Computed values

With LAK on r2SCAN geometries, we obtain for an O atom (bonded to 3 In and 1 Zn; 3.39 Å from the defect) at interstitial H (charge +1; as a hydroxyl; nearest metals In at 2.4 Å, In at 2.8 Å, In at 2.8 Å, In at 2.9 Å and Ga at 3.0 Å) in a-In–Ga–Zn–O with cation ratio In:Ga:Zn = 4:1:1 (remark: such values missed their lab check; a learned potential made the glass) a ¹⁷O QCC (C_Q) of -2.23 MHz.
With optB88-vdW//rev-vdW-DF2, we obtain for the reaction Mo(Cp)* → Mo(cyclo[CCHCHCHCH])* + H* on Mo(110) (remark: the same calculation in rev-vdW-DF2 missed its lab check; the barrier may be too low, as DFT didn't follow the whole path) an activation energy from the adsorbed reactant of 0.74 eV.
Calculations on Zn(C₂H₅)* + H* → Zn* + C₂H₆* on the Co(0001) surface with rev-vdW-DF2 (remark: this method puts whole depositions too far uphill) yield a ΔEr (each adsorbed species calculated separately) of -0.04 eV.
With r2SCAN-D4//ωB97X-D3(BJ), we obtain for gaseous CoBr (name: cobalt monobromide) (remark: not checked against measurements) an EA_v of 1.55 eV.
With RPBE ΔSCF on r2SCAN+rVV10 geometries, we obtain for a Zr atom (bonded to 3 N and 5 C) of gaseous (cyclopentadienyl)tris(dimethylamido)zirconium (ZrCp(NMe2)3) (single molecule in vacuum) (remark: its lab check passed, but lacked some of these elements; less sure for a transition metal in a compound) a Zr 3d5/2 CLS relative to Zr coordinated to 4 Cl in an isolated ZrCl₄ molecule of -3.74 eV.
Calculations on rearranged fluorinated rutile TiO₂(110) with F at terminal and bridging sites, after HF adsorption to a coverage of 0.9 nm⁻² (1.15 nm² surface cell) with r2SCAN+rVV10 (remark: sensitive to the slab's thickness) yield a Bader charge state (average net charge) of newly added H attached to 1 O of 0.64 e and a r(H-O), average bond length for added H atoms bonded to 1 O of 0.971 Å.
Calculations on one Pb atom on free-standing monolayer h-BN with a single B vacancy (at the transition state for passing through) with r2SCAN+rVV10 yield a distance from the sheet's mid-plane of 0.63 Å, a net atomic charge of Pb from Bader analysis of 1.37 e, a site-projected moment of Pb (Hirshfeld scheme) of 0.29 Bohr magnetons, a total magnetization of 1 Bohr magnetons, a shortest Pb–N interatomic distance of 2.06 Å and a deformation energy of the sheet of 2.50 eV.
With HSE06 on r2SCAN geometries, we obtain for an O atom (bonded to 2 In and 1 Ga; to 3 In and 1 Ga without the defect; 2.76 Å from the defect) at an O vacancy (charge 0; the missing O was bonded to 2 In and 1 Ga; nearest metals In at 1.6 Å, In at 1.8 Å, Ga at 2.2 Å, Ga at 3.6 Å and Ga at 3.7 Å) in amorphous indium-gallium oxide (1:1 In:Ga) (remark: such values missed their lab check; a learned potential made the glass) a ¹⁷O QCC (C_Q) of 5.08 MHz.